{"formula": "ScCu4P2", "sg": "P42/mnm", "case": "He(i) defect", "xc": "r2SCAN", "remark": "in a cell of 28 atoms", "binding energy of one added He atom [eV]": -2.80, "volume that one added He atom takes up [Å³]": 6.6}
{"formula": "Ni2ZnGe3", "sg": "P-4m2", "xc": "r2SCAN", "bulk modulus [GPa]": 123}
{"formula": "CsCaAlTe3 (130)", "sg": "Cmcm", "xc": "r2SCAN+rVV10", "surface energy [J/m2]": 0.30}
{"formula": "Ni3Se8", "sg": "R-3", "case": "(10-11) surface, slab: large", "xc": "r2SCAN", "adsorption energy of H by r2SCAN [eV]": -0.13, "adsorption energy of OOH by r2SCAN [eV]": 4.11, "adsorption energy of H less that of OOH by r2SCAN [eV]": -4.24}